First-principles data

With r2SCAN meta-GGA, we obtain for crystalline V3TiN4 on amorphous ZrO2 with 7 O/nm² between them (remark: a learned potential made the glass) a work function of the parted electrode of 5.804 eV. With r2SCAN meta-GGA, we obtain for crystalline Ti3Os on amorphous HfO2 with 7 O/nm² between them (remark: a learned potential made the glass) a work function of the parted electrode of 4.723 eV and a unrelaxed work of separation of 3.959 J/m². Calculations on Al₃In on Al₂O₃ with r2SCAN meta-GGA (remark: a learned potential made the glass) yield a work function of the parted electrode of 4.096 eV and a unrelaxed work of separation of 1.452 J/m². With r2SCAN meta-GGA, we obtain for crystalline Ag₃Ni on Al₂O₃, interfacial oxygen 4.5 nm⁻² (remark: a learned potential made the glass) a work function of the parted electrode of 5.387 eV and a unrelaxed work of separation of 2.396 J/m². Calculations on largely disordered RuSr on Al₂O₃ with r2SCAN meta-GGA (remark: a learned potential made the glass) yield a work function of the parted electrode of 2.563 eV and a unrelaxed work of separation of 3.252 J/m². With r2SCAN meta-GGA, we obtain for AlBa on Al₂O₃ (remark: a learned potential made the glass) a work function of the parted electrode of 2.279 eV and a unrelaxed work of separation of 1.754 J/m². Calculations on crystalline PtW on HfSiO₄, interfacial oxygen 4.5 nm⁻² with r2SCAN meta-GGA (remark: a learned potential made the glass) yield a work function of the parted electrode of 5.664 eV and a unrelaxed work of separation of 1.543 J/m². Calculations on crystalline Ir₃V on HfSiO₄, interfacial oxygen 7 nm⁻² with r2SCAN meta-GGA (remark: a learned potential made the glass) yield a work function of the parted electrode of 5.814 eV and a unrelaxed work of separation of 1.485 J/m². Calculations on crystalline NiRh on Al₂O₃ with r2SCAN meta-GGA (remark: a learned potential made the glass) yield a work function of the parted electrode of 4.957 eV and a unrelaxed work of separation of 1.166 J/m². Calculations on crystalline Re3Ti on amorphous ZrO2 with 4.5 O/nm² between them with r2SCAN meta-GGA (remark: a learned potential made the glass) yield a work function of the parted electrode of 5.239 eV and a unrelaxed work of separation of 3.478 J/m². Calculations on largely disordered ScTa on HfO₂ with r2SCAN meta-GGA (remark: a learned potential made the glass) yield a work function of the parted electrode of 3.435 eV and a unrelaxed work of separation of 4.105 J/m². With r2SCAN meta-GGA, we obtain for crystalline Nb3Mo on amorphous Al2O3 with 7 O/nm² between them (remark: a learned potential made the glass) a work function of the parted electrode of 4.325 eV and a unrelaxed work of separation of 2.403 J/m². Calculations on crystalline TaYN₂ on Al₂O₃, interfacial oxygen 4.5 nm⁻² with r2SCAN meta-GGA (remark: a learned potential made the glass) yield a work function of the parted electrode of 4.397 eV. Calculations on crystalline NbTc on Al₂O₃, interfacial oxygen 4.5 nm⁻² with r2SCAN meta-GGA (remark: a learned potential made the glass) yield a work function of the parted electrode of 4.888 eV and a unrelaxed work of separation of 2.883 J/m². With r2SCAN meta-GGA, we obtain for crystalline Mo₃YN₄ on ZrO₂ (remark: a learned potential made the glass) a work function of the parted electrode of 2.958 eV and a unrelaxed work of separation of 2.528 J/m². Calculations on crystalline WN on amorphous HfSiO4 with r2SCAN meta-GGA (remark: a learned potential made the glass) yield a work function of the parted electrode of 4.917 eV and a unrelaxed work of separation of 0.674 J/m².